First-principles data

## amorphous InGaZnO4, O atom (bonded to 2 In, 1 Ga and 1 Zn; 2.49 Å from the defect) at interstitial H (charge +1; as a hydroxyl; nearest metals Ga at 2.5 Å, In at 2.6 Å, In at 2.8 Å, Zn at 2.8 Å and Ga at 2.8 Å)
DFT (r2SCAN) results
remark: not checked against measurements; a learned potential made the glass; without the cell's charged background, about 0.2 eV higher per unit of positive charge; with the core hole its sign may differ
initial-state O 1s binding-energy shift (relative to its element's mean in the defect-free film): 0.66 eV
initial-state O 1s binding-energy shift (relative to the same atom without the defect): 0.13 eV